As measured, unstrained ZrN (rock-salt, Fm-3m) has a resistivity of 13.6 μΩ cm (bulk, approximate). With DFT (r2SCAN), we obtain for rock-salt ZrN (+3% biaxial strain parallel to (111), zero out-of-plane strain) an electrical resistivity at 300 K of 20 uOhm cm.